CdBe3SeTe3 (Amm2)
functional: GGA-PBEsol
transverse sound velocity v_t of the polycrystalline aggregate: 2.370 km/s
Θ_D (elastic): 274.2 K

Hg2Zn3SSe4 (R3m), +3.6% biaxial strain in the (11-20) plane, other dimensions held
functional: GGA-PBEsol
strain energy: 25.27 meV/atom
mean biaxial stress (tension positive): 4.302 GPa